Calculated properties

When Al₃Sr₂Zn (space group Cm) is calculated with r2SCAN, the number of 3d electrons per zinc atom in filled states is 10, the band center ε_3d − EF of occupied Zn states is -7.13 eV, the number of 3p electrons per aluminum atom in filled states is 2.8 and the band center ε_3p − EF of occupied Al states is -1.99 eV.

We ran r2SCAN on In₂OTi₆ (space group Fm-3m) and found that its number of 2p electrons per oxygen atom in filled states is 5.0 and its centre of gravity of the occupied O 2p states with respect to the top of the valence band is -6.83 eV.

We ran r2SCAN on BNi₄Si (space group Pnma) and found that its number of 3d electrons per nickel atom in filled states is 8.9, its band center ε_3d − EF of occupied Ni states is -2.23 eV, its number of 3p electrons per silicon atom in filled states is 3.0, its band center ε_3p − EF of occupied Si states is -4.95 eV, its number of 2p electrons per boron atom in filled states is 2.8 and its band center ε_2p − EF of occupied B states is -4.74 eV.

When C₁₁H₁₁F₂NO₃ (space group P2₁) is calculated with r²SCAN+rVV10, the number of 2p electrons per nitrogen atom in filled states is 3.8, the centre of gravity of the occupied N 2p states with respect to the top of the valence band is -5.69 eV, the number of 2p electrons per fluorine atom in filled states is 5.2 and the centre of gravity of the occupied F 2p states with respect to the top of the valence band is -5.53 eV.

We ran r²SCAN+rVV10 on Mo₂TaTe₆ (space group C2/m) and found that its number of 5d electrons per tantalum atom in filled states is 4.2, its band center ε_5d − EF of occupied Ta states is -2.73 eV, its number of 4d electrons per molybdenum atom in filled states is 5.4, its band center ε_4d − EF of occupied Mo states is -2.68 eV, its number of 5s electrons per tellurium atom in filled states is 1.8 and its band center ε_5s − EF of occupied Te states is -11.65 eV.

When CmCr₂B₆ (space group Immm) is calculated with r2SCAN, the number of 2p electrons per boron atom in filled states is 2.4 and the band center ε_2p − EF of occupied B states is -5.13 eV.

We ran r2SCAN on CaNi2P2 (space group I4/mmm) and found that its number of 3d electrons per nickel atom in filled states is 8.9, its band center ε_3d − EF of occupied Ni states is -2.33 eV, its number of 3p electrons per phosphorus atom in filled states is 4.0 and its band center ε_3p − EF of occupied P states is -4.80 eV.

When F₁₀Hg₃Nb₂O₄S (space group Fdd2) is calculated with r²SCAN+rVV10, the number of 5d electrons per mercury atom in filled states is 9.9, the centre of gravity of the occupied Hg 5d states with respect to the top of the valence band is -4.79 eV, the number of 4d electrons per niobium atom in filled states is 2.2, the centre of gravity of the occupied Nb 4d states with respect to the top of the valence band is -5.81 eV, the number of 3p electrons per sulfur atom in filled states is 1.2 and the centre of gravity of the occupied S 3p states with respect to the top of the valence band is -7.48 eV.

We ran r2SCAN on ordered Mg₀.₂Zn₀.₈Ga (space group C2/m) and found that its number of 3d electrons per zinc atom in filled states is 10, its band center ε_3d − EF of occupied Zn states is -7.91 eV, its number of 4s electrons per gallium atom in filled states is 1.3, its band center ε_4s − EF of occupied Ga states is -6.53 eV, its number of 4p electrons per gallium atom in filled states is 2.7 and its band center ε_4p − EF of occupied Ga states is -3.74 eV.

We ran r²SCAN+rVV10 on C₁₂H₃₈CuN₁₆O₁₂ (space group P-1) and found that its number of 3d electrons per copper atom in filled states is 9.3, its centre of gravity of the occupied Cu 3d states with respect to the top of the valence band is -2.96 eV, its number of 2p electrons per carbon atom in filled states is 2.3, its centre of gravity of the occupied C 2p states with respect to the top of the valence band is -6.39 eV, its number of 2p electrons per oxygen atom in filled states is 4.5 and its centre of gravity of the occupied O 2p states with respect to the top of the valence band is -5.11 eV.

When AsCd₃Cl₃ (space group Pnma) is calculated with r²SCAN+rVV10, the number of 3p electrons per chlorine atom in filled states is 5.7 and the centre of gravity of the occupied Cl 3p states with respect to the top of the valence band is -2.85 eV.

When Bi₃O₁₄Ta₃Zn₂ (space group R-3m) is calculated with r2SCAN, the number of 5d electrons per tantalum atom in filled states is 2.3, the centre of gravity of the occupied Ta 5d states with respect to the top of the valence band is -4.13 eV, the number of 2p electrons per oxygen atom in filled states is 5.0 and the centre of gravity of the occupied O 2p states with respect to the top of the valence band is -2.67 eV.

We ran r²SCAN+rVV10 on Y2PdTe (space group R3m) and found that its number of 4d electrons per yttrium atom in filled states is 1.9, its band center ε_4d − EF of occupied Y states is -2.63 eV, its number of 4d electrons per palladium atom in filled states is 9.3, its band center ε_4d − EF of occupied Pd states is -3.81 eV, its number of 5s electrons per tellurium atom in filled states is 1.7 and its band center ε_5s − EF of occupied Te states is -12.07 eV.

When BiIn₂Pd₉ (space group P4/mmm) is calculated with r2SCAN, the number of 6s electrons per bismuth atom in filled states is 1.7, the band center ε_6s − EF of occupied Bi states is -11.12 eV, the number of 6p electrons per bismuth atom in filled states is 2.9 and the band center ε_6p − EF of occupied Bi states is -4.55 eV.

We ran r²SCAN+U on Fe3(PO4)2·4H2O (space group P21/c) and found that its number of 3d electrons per iron atom in filled states is 6.2, its centre of gravity of the occupied Fe 3d states with respect to the top of the valence band is -3.15 eV, its number of 1s electrons per hydrogen atom in filled states is 0.4, its centre of gravity of the occupied H 1s states with respect to the top of the valence band is -8.82 eV, its number of 3p electrons per phosphorus atom in filled states is 1.0 and its centre of gravity of the occupied P 3p states with respect to the top of the valence band is -6.57 eV.

When NiS₃Ta (space group P2₁/m) is calculated with r²SCAN+rVV10, the number of 3d electrons per nickel atom in filled states is 8.7, the band center ε_3d − EF of occupied Ni states is -2.03 eV, the number of 5d electrons per tantalum atom in filled states is 3.8, the number of 3p electrons per sulfur atom in filled states is 4.5 and the band center ε_3p − EF of occupied S states is -3.76 eV.

When Br₂ClNbO (space group C2) is calculated with r²SCAN+rVV10, the number of 3p electrons per chlorine atom in filled states is 5.3 and the centre of gravity of the occupied Cl 3p states with respect to the top of the valence band is -2.06 eV.

We ran r2SCAN on Au₃C₃Nb₄Ta₂ (space group C2/c) and found that its number of 5d electrons per tantalum atom in filled states is 3.8, its band center ε_5d − EF of occupied Ta states is -3.38 eV, its number of 4d electrons per niobium atom in filled states is 4.1, its band center ε_4d − EF of occupied Nb states is -3.17 eV, its number of 5d electrons per gold atom in filled states is 9.5 and its band center ε_5d − EF of occupied Au states is -4.81 eV.

When Pt₁₁Zr₉ (space group I4/m) is calculated with r2SCAN, the number of 4d electrons per zirconium atom in filled states is 2.9, the band center ε_4d − EF of occupied Zr states is -3.09 eV, the number of 5d electrons per platinum atom in filled states is 8.9 and the band center ε_5d − EF of occupied Pt states is -3.92 eV.

When C₁₀H₁₀Cl₂N₂Si (space group P-1) is calculated with r²SCAN+rVV10, the number of 2p electrons per carbon atom in filled states is 2.8, the centre of gravity of the occupied C 2p states with respect to the top of the valence band is -5.00 eV, the number of 3p electrons per chlorine atom in filled states is 5.5 and the centre of gravity of the occupied Cl 3p states with respect to the top of the valence band is -1.12 eV.

When AuCuLa₂ (space group P2₁/m) is calculated with r2SCAN, the number of 5d electrons per lanthanum atom in filled states is 2.3, the band center ε_5d − EF of occupied La states is -1.89 eV, the number of 4f electrons per lanthanum atom in filled states is 0.2, the band center ε_4f − EF of occupied La states is -1.83 eV, the number of 3d electrons per copper atom in filled states is 9.7 and the band center ε_3d − EF of occupied Cu states is -3.08 eV.

When GaIn₅Y₆ (space group Cmmm) is calculated with r2SCAN, the number of 4s electrons per gallium atom in filled states is 1.2, the band center ε_4s − EF of occupied Ga states is -6.41 eV, the number of 4p electrons per gallium atom in filled states is 2.2 and the band center ε_4p − EF of occupied Ga states is -2.12 eV.

When Ca4Cu3Am2O8Cl4 (space group I4/mmm) is calculated with r²SCAN+U+rVV10, the number of 2p electrons per oxygen atom in filled states is 5.1, the band center ε_2p − EF of occupied O states is -4.13 eV, the number of 3p electrons per chlorine atom in filled states is 5.7 and the band center ε_3p − EF of occupied Cl states is -4.76 eV.

We ran r2SCAN on Ga₃InLa₂Zn₄ (space group P-4m2) and found that its number of 5s electrons per indium atom in filled states is 1.2, its band center ε_5s − EF of occupied In states is -5.90 eV, its number of 5p electrons per indium atom in filled states is 2.5, its band center ε_5p − EF of occupied In states is -3.10 eV, its number of 4s electrons per gallium atom in filled states is 1.3 and its band center ε_4s − EF of occupied Ga states is -6.47 eV.